Computed values

## β-YF3, electron transport
HSE06 + SOC results
maximum PF/τ at 300 K: 19 ×10¹⁰ W/(m K² s)
maximum PF/τ at 600 K: 30 ×10¹⁰ W/(m K² s)
maximum PF/τ at 900 K: 32 ×10¹⁰ W/(m K² s)

## Sr2Sb2O2S3 (C2/m), electrons
HSE06 + SOC results
maximum PF/τ at 300 K: 12 ×10¹⁰ W/(m K² s)
maximum PF/τ at 600 K: 29 ×10¹⁰ W/(m K² s)
maximum PF/τ at 900 K: 44 ×10¹⁰ W/(m K² s)

## CaLu2O4 (Cmcm), electrons
r²SCAN + SOC results
maximum PF/τ at 300 K: 4.3 ×10¹⁰ W/(m K² s)
maximum PF/τ at 600 K: 12 ×10¹⁰ W/(m K² s)
maximum PF/τ at 900 K: 21 ×10¹⁰ W/(m K² s)

## Cs2PtCl4 (No. 123), electron transport
HSE06 + SOC results
maximum PF/τ at 300 K: 10 ×10¹⁰ W/(m K² s)
maximum PF/τ at 600 K: 21 ×10¹⁰ W/(m K² s)
maximum PF/τ at 900 K: 27 ×10¹⁰ W/(m K² s)

## CuBSeS (No. 9), electron transport
r²SCAN + SOC results
maximum PF/τ at 300 K: 9.2 ×10¹⁰ W/(m K² s)
maximum PF/τ at 600 K: 28 ×10¹⁰ W/(m K² s)
maximum PF/τ at 900 K: 50 ×10¹⁰ W/(m K² s)

## SbS2 (No. 12), holes in the valence band
HSE06 + SOC results
maximum PF/τ at 300 K: 29 ×10¹⁰ W/(m K² s)
maximum PF/τ at 600 K: 63 ×10¹⁰ W/(m K² s)
maximum PF/τ at 900 K: 82 ×10¹⁰ W/(m K² s)

## Ba3Ir2H12 (No. 164), electron transport
HSE06 + SOC results
maximum PF/τ at 300 K: 20 ×10¹⁰ W/(m K² s)
maximum PF/τ at 600 K: 34 ×10¹⁰ W/(m K² s)
maximum PF/τ at 900 K: 40 ×10¹⁰ W/(m K² s)

## NaCu2NbS4 (No. 40), holes in the valence band
r²SCAN + SOC results
maximum PF/τ at 300 K: 17 ×10¹⁰ W/(m K² s)
maximum PF/τ at 600 K: 28 ×10¹⁰ W/(m K² s)
maximum PF/τ at 900 K: 31 ×10¹⁰ W/(m K² s)

## Nb2PdS5 (No. 12), electron transport
r²SCAN + SOC results
remark: The undoped crystal's own electrons and holes change the coefficient by 10 μV/K or more up to 10²⁰ per cm³ at 300 K, up to 10²¹ at 600 K and up to 10²¹ at 900 K, and the second set's often at heavier doping and lower temperature too. Those values, of which some even have their sign reversed, hang on the overlap, and on giving electrons and holes the same relaxation time. r2SCAN can close a real gap. HSE06 gives these bands no gap
maximum PF/τ at 300 K: 2.0 ×10¹⁰ W/(m K² s)
maximum PF/τ at 600 K: 4.2 ×10¹⁰ W/(m K² s)
maximum PF/τ at 900 K: 5.5 ×10¹⁰ W/(m K² s)

## SrAuScTe3 (No. 11), holes in the valence band
r²SCAN + SOC results
remark: The undoped crystal's own electrons and holes change the coefficient by 10 μV/K or more up to 10¹⁹ per cm³ at 600 K and up to 10¹⁹ at 900 K, and the second set's often at heavier doping and lower temperature too. Those values hang on the gap, and on giving electrons and holes the same relaxation time. r2SCAN usually makes a gap too narrow. HSE06 gives these bands a gap of 0.57 eV
maximum PF/τ at 300 K: 3.3 ×10¹⁰ W/(m K² s)
maximum PF/τ at 600 K: 8.7 ×10¹⁰ W/(m K² s)
maximum PF/τ at 900 K: 14 ×10¹⁰ W/(m K² s)

## cuprite (Cu2O), electron transport
HSE06 + SOC results
maximum S²σ/τ at 600 K for abs(S) ≥ 100 μV/K: 11 ×10¹⁰ W/(m K² s)
maximum S²σ/τ at 900 K for abs(S) ≥ 100 μV/K: 24 ×10¹⁰ W/(m K² s)

## Sr3MgPtO6 (No. 167), electron transport
r²SCAN + SOC results
remark: The electrons are so heavy that they may hop rather than move in bands, which the calculation assumes
maximum PF/τ at 300 K: 14 ×10¹⁰ W/(m K² s)
maximum PF/τ at 600 K: 19 ×10¹⁰ W/(m K² s)
maximum PF/τ at 900 K: 18 ×10¹⁰ W/(m K² s)